Simulation summary

HSE06@PBE predicts that InAlO3 [R3c, no. 161] ((0001) in-plane biaxial strain of +1.6%, no out-of-plane cell relaxation) has a calculated lowest direct band-gap energy E_dir of 3.828 eV.
PET-MAD-S 1.6 (machine-learned potential) predicts that ordered SrGa1.5Al2.5 [P2, no. 3] (-3.6% [001] uniaxial strain) has a strain energy E_s of 8.693 meV/atom and an applied uniaxial stress (σ > 0 for tension) of -3.713 GPa.
DFT-PBEsol gives Al2GaAsSb2 [Pm, no. 6] (remark: doubtful: it includes the strain energy of another functional's geometry) an E_form of -0.18 eV atom⁻¹.
PW91 predicts that ordered Ta0.5Nb0.5C [P4/mmm, no. 123] has a cell volume per atom of 11.2 A^3/atom.
MACE-MPA-0+D3(BJ) (machine-learned potential) predicts that Al2TeO6 [Cmmm, no. 65] (remark: without LO-TO splitting) has a highest phonon wavenumber at q = 0 (without LO–TO splitting) of 788 cm^-1.
PBE+D3(BJ) predicts that ordered In0.75Ga0.25Se0.5S0.5 [R3m, no. 160] (remark: doubtful) has a directionally averaged hole effective mass (harmonic mean) of 0.342 m_e.
DFT-PBEsol gives SnOsSe [Pmn21, no. 31] (in the OsSnS lattice) a mean nearest-neighbour (NN) spacing of 2.446 Å and an average distance from the Se site to its 4 nearest neighbors of 2.464 Å.
DFT (LDA) predicts that wurtzite cadmium telluride [P63mc, no. 186] (+1% [1-100] uniaxial strain) has a m_e* of 0.06 m_e. Experimentally, unstrained CdTe (zincblende, F-43m) has an electron mass of 0.11 m_e (300 K).
DFT-PBE predicts that In4P3Sb [P3m1] has an E_form of -0.16 eV atom⁻¹.
DFT-PBE gives dhcp Pd [P63/mmc] a density ρ of 11.53 g/cm^3, a mean nearest-neighbour (NN) spacing of 2.781 Å, an a-axis lattice constant of 2.781 Å, a lattice constant c of 9.158 Å and an average distance from the Pd site to its 12 nearest neighbors of 2.788 Å. When Pd (fcc, Fm-3m) is measured, the density is 12.03 g/cm³ (298 K).
DFT-PBEsol gives ordered Ni3Ge0.5Si0.5 [P4/mmm, no. 123] (-3.6% (001) biaxial strain) a lattice strain Δd/d_0 of the (001) planes of 3.680 %.
PET-MAD-S 1.6 (machine-learned potential) predicts that YAlInN3 [P3m1] has a cell volume per atom of 11.8 A^3/atom.